Computed values

crystal, symmetry, method, remark, result
Co4Al3Si, "P4/mmm, tetragonal", HSE, doubtful, elastic tensor component C44 132.4 GPa; ν (Hill average) 0.219; longitudinal sound speed in the polycrystalline material 6.614 km s⁻¹; shear sound speed (polycrystalline) 3.967 km s⁻¹; Debye temperature ΘD from the average sound velocity 585.0 K
Cd4SSe2Te, R3m, GGA-PBEsol, -, elastic tensor component C44 12.85 GPa; ν (Hill average) 0.364; longitudinal sound speed in the polycrystalline material 3.551 km s⁻¹; shear sound speed (polycrystalline) 1.642 km s⁻¹; Debye temperature ΘD from the average sound velocity 180.0 K
calcite-type gallium orthoborate, -, GGA-PBEsol, -, elastic tensor component C44 86.10 GPa; maximum phonon frequency at Γ (simulation cell) 1232 cm⁻¹; ν (Hill average) 0.275; longitudinal sound speed in the polycrystalline material 8.355 km s⁻¹; shear sound speed (polycrystalline) 4.655 km s⁻¹; Debye temperature ΘD from the average sound velocity 752.7 K
BaSr2As2, "P-3m1, trigonal", GGA-PBEsol, -, elastic tensor component C44 26.60 GPa; maximum phonon frequency at Γ (simulation cell) 156.1 cm⁻¹; ν (Hill average) 0.292; longitudinal sound speed in the polycrystalline material 3.411 km s⁻¹; shear sound speed (polycrystalline) 1.848 km s⁻¹; Debye temperature ΘD from the average sound velocity 187.5 K
Cs3NaMo2O8, P-3m1, PET-OMAD-S (machine-learned potential), -, elastic tensor component C44 8.88 GPa; ν (Hill average) 0.293; longitudinal sound speed in the polycrystalline material 3.074 km s⁻¹; shear sound speed (polycrystalline) 1.664 km s⁻¹; Debye temperature ΘD from the average sound velocity 203.6 K
RbNaMgSe2, "I-4m2, tetragonal", PET-OMat-S (machine-learned potential), -, elastic tensor component C44 1.45 GPa; ν (Hill average) 0.334
Ca2Ir3As, "R-3m, rhombohedral", SevenNet-l3i5 (machine-learned potential), -, elastic tensor component C44 25.37 GPa; ν (Hill average) 0.334; longitudinal sound speed in the polycrystalline material 3.905 km s⁻¹; shear sound speed (polycrystalline) 1.950 km s⁻¹; Debye temperature ΘD from the average sound velocity 247.3 K
Mg5InAl, "P4/mmm, tetragonal", SevenNet-0 (machine-learned potential), -, elastic tensor component C44 12.01 GPa; ν (Hill average) 0.382; longitudinal sound speed in the polycrystalline material 4.287 km s⁻¹; shear sound speed (polycrystalline) 1.875 km s⁻¹; Debye temperature ΘD from the average sound velocity 219.1 K
B6P2AsSb3, P3m1, PET-OMat-S (machine-learned potential), -, elastic tensor component C44 88.14 GPa; ν (Hill average) 0.179; empirical Vickers hardness estimate 14.53 GPa; longitudinal sound speed in the polycrystalline material 6.952 km s⁻¹; shear sound speed (polycrystalline) 4.348 km s⁻¹; Debye temperature ΘD from the average sound velocity 572.9 K
ordered In0.6Ga0.4As0.8Sb0.2, "R3m, rhombohedral", PET-OMAD-S (machine-learned potential), -, elastic tensor component C44 0.80 GPa; ν (Hill average) 0.420; empirical Vickers hardness estimate 1.327 GPa; longitudinal sound speed in the polycrystalline material 3.389 km s⁻¹; shear sound speed (polycrystalline) 1.261 km s⁻¹; Debye temperature ΘD from the average sound velocity 141.7 K
Zr2InGa, P4/mmm, PET-OMat-S (machine-learned potential), -, elastic tensor component C44 72.63 GPa; ν (Hill average) 0.284; longitudinal sound speed in the polycrystalline material 4.648 km s⁻¹; shear sound speed (polycrystalline) 2.554 km s⁻¹; Debye temperature ΘD from the average sound velocity 309.5 K
MnPt5Fe2, "I4/mmm, tetragonal", PET-OMat-S (machine-learned potential), not the ground state, elastic tensor component C44 105.6 GPa; ν (Hill average) 0.328; longitudinal sound speed in the polycrystalline material 4.381 km s⁻¹; shear sound speed (polycrystalline) 2.217 km s⁻¹; Debye temperature ΘD from the average sound velocity 302.5 K
KBeP, "P6_3/mmc, hexagonal", PET-OMAD-S (machine-learned potential), -, elastic tensor component C44 22.65 GPa; ν (Hill average) 0.188; longitudinal sound speed in the polycrystalline material 6.694 km s⁻¹; shear sound speed (polycrystalline) 4.149 km s⁻¹; Debye temperature ΘD from the average sound velocity 499.4 K
Co4Sb4TeSe3, R3, PET-OMat-S (machine-learned potential), -, elastic tensor component C44 72.33 GPa; maximum phonon frequency at Γ (simulation cell) 269.8 cm⁻¹; ν (Hill average) 0.238; longitudinal sound speed in the polycrystalline material 4.923 km s⁻¹; shear sound speed (polycrystalline) 2.886 km s⁻¹; Debye temperature ΘD from the average sound velocity 357.7 K
LiAg3ZrSe4, P-43m, GGA-PBEsol, -, elastic tensor component C44 11.55 GPa; ν (Hill average) 0.315; longitudinal sound speed in the polycrystalline material 3.198 km s⁻¹; shear sound speed (polycrystalline) 1.661 km s⁻¹; Debye temperature ΘD from the average sound velocity 188.8 K
TiPdCuGa, F-43m, HSE12s, -, elastic tensor component C44 93.96 GPa; ν (Hill average) 0.382
BaSb2As2O11, "R-3m, rhombohedral", MACE-MPA-0 (machine-learned potential), -, elastic tensor component C44 36.56 GPa; ν (Hill average) 0.272; longitudinal sound speed in the polycrystalline material 5.436 km s⁻¹; shear sound speed (polycrystalline) 3.041 km s⁻¹; Debye temperature ΘD from the average sound velocity 396.9 K
PdNi2Zn, "P4/mmm, tetragonal", MACE-MPA-0 (machine-learned potential), -, elastic tensor component C44 89.39 GPa; ν (Hill average) 0.320; longitudinal sound speed in the polycrystalline material 4.960 km s⁻¹; shear sound speed (polycrystalline) 2.554 km s⁻¹; Debye temperature ΘD from the average sound velocity 364.6 K
tetragonal PdO, P42/mmc, r²SCAN, -, elastic tensor component C44 26.53 GPa; ν (Hill average) 0.405; longitudinal sound speed in the polycrystalline material 5.324 km s⁻¹; shear sound speed (polycrystalline) 2.124 km s⁻¹; Debye temperature ΘD from the average sound velocity 308.3 K
GeInSbSe, "P3m1, trigonal", LDA, -, elastic tensor component C44 21.28 GPa; ν (Hill average) 0.262
LiCdP, P63mc, PET-OMAD-S (machine-learned potential), -, elastic tensor component C44 25.50 GPa; ν (Hill average) 0.277; longitudinal sound speed in the polycrystalline material 4.595 km s⁻¹; shear sound speed (polycrystalline) 2.553 km s⁻¹; Debye temperature ΘD from the average sound velocity 321.3 K
Al2CO, R-3m, PET-OMat-S (machine-learned potential), -, elastic tensor component C44 102.0 GPa; ν (Hill average) 0.233; longitudinal sound speed in the polycrystalline material 10.09 km s⁻¹; shear sound speed (polycrystalline) 5.954 km s⁻¹; Debye temperature ΘD from the average sound velocity 907.1 K
K2TeCl4, "I4/mmm, tetragonal", PET-MAD-S 1.6 (machine-learned potential), -, elastic tensor component C44 4.30 GPa; ν (Hill average) 0.288; longitudinal sound speed in the polycrystalline material 2.941 km s⁻¹; shear sound speed (polycrystalline) 1.604 km s⁻¹; Debye temperature ΘD from the average sound velocity 169.1 K
LaMoN2, "P4/mmm, tetragonal", PET-OMat-S (machine-learned potential), -, elastic tensor component C44 90.83 GPa; ν (Hill average) 0.234; longitudinal sound speed in the polycrystalline material 6.584 km s⁻¹; shear sound speed (polycrystalline) 3.880 km s⁻¹; Debye temperature ΘD from the average sound velocity 526.6 K
Na2LiInCl6, "R3, rhombohedral", GGA-PBEsol, -, elastic tensor component C44 5.37 GPa; maximum phonon frequency at Γ (simulation cell) 283.8 cm⁻¹; ν (Hill average) 0.270; longitudinal sound speed in the polycrystalline material 3.212 km s⁻¹; shear sound speed (polycrystalline) 1.803 km s⁻¹; Debye temperature ΘD from the average sound velocity 203.8 K
CsSrGaCl6, "P312, trigonal", MACE-MPA-0+D3(BJ) (machine-learned potential), -, elastic tensor component C44 7.55 GPa; ν (Hill average) 0.348; longitudinal sound speed in the polycrystalline material 2.847 km s⁻¹; shear sound speed (polycrystalline) 1.376 km s⁻¹; Debye temperature ΘD from the average sound velocity 141.1 K
SrZrSe2, "P6_3/mmc, hexagonal", SevenNet-l3i5 (machine-learned potential), -, elastic tensor component C44 47.11 GPa; ν (Hill average) 0.273; longitudinal sound speed in the polycrystalline material 4.381 km s⁻¹; shear sound speed (polycrystalline) 2.448 km s⁻¹; Debye temperature ΘD from the average sound velocity 277.6 K
Al2HfZn3, P4/mmm, PET-MAD-S 1.6 (machine-learned potential), -, elastic tensor component C44 81.10 GPa; ν (Hill average) 0.356
B7NSb6, "R3, rhombohedral", PET-OMat-S+D3(BJ) (machine-learned potential), -, elastic tensor component C44 86.88 GPa; ν (Hill average) 0.180; longitudinal sound speed in the polycrystalline material 6.275 km s⁻¹; shear sound speed (polycrystalline) 3.921 km s⁻¹; Debye temperature ΘD from the average sound velocity 514.9 K
V4Au3, "P6/mmm, hexagonal", PET-OMat-S (machine-learned potential), -, elastic tensor component C44 66.29 GPa; maximum phonon frequency at Γ (simulation cell) 299.6 cm⁻¹; ν (Hill average) 0.308; longitudinal sound speed in the polycrystalline material 4.484 km s⁻¹; shear sound speed (polycrystalline) 2.362 km s⁻¹; Debye temperature ΘD from the average sound velocity 309.9 K
Sc3As2S, "P-3m1, trigonal", PET-OMAD-S (machine-learned potential), -, elastic tensor component C44 75.11 GPa; ν (Hill average) 0.242; longitudinal sound speed in the polycrystalline material 5.918 km s⁻¹; shear sound speed (polycrystalline) 3.453 km s⁻¹; Debye temperature ΘD from the average sound velocity 427.8 K
Ge3C, "P-4m2, tetragonal", PET-OMAD-S (machine-learned potential), -, elastic tensor component C44 78.39 GPa; ν (Hill average) 0.265; empirical Vickers hardness estimate 8.674 GPa; longitudinal sound speed in the polycrystalline material 5.626 km s⁻¹; shear sound speed (polycrystalline) 3.179 km s⁻¹; Debye temperature ΘD from the average sound velocity 411.1 K